We ran rev-vdW-DF2 on the splitting of surface-bound SiF3I into surface-bound SiF3 and one iodine adatom on the silicon/titanium-terminated (131) face of C54 TiSi2 (a-axis shortest, c-axis longest) and found that its silicon-iodine distance in the activated complex (bond being broken) is 2.62 angstrom, its magnitude of the imaginary vibrational wavenumber at the saddle point, slab kept rigid is 78 cm-1, its net charge on the adsorbate at the saddle point (Bader partitioning) is -0.34 e and its zero-point energy correction to the forward activation energy is -0.03 eV.
We ran rev-vdW-DF2 on SiCl3I* ⟶ SiCl3* + I* at the Si-terminated (011) facet of IrSi (lattice constants b < a < c) and found that its silicon-iodine distance in the activated complex (bond being broken) is 2.90 angstrom, its magnitude of the imaginary vibrational wavenumber at the saddle point, slab kept rigid is 34 cm-1, its net charge on the adsorbate at the saddle point (Bader partitioning) is -0.42 e and its zero-point energy correction to the forward activation energy is -0.03 eV.